At the r2SCAN+rVV10 level, ZrSe₂S (P2₁/m) shows a formation energy per atom of -1.33 eV per atom.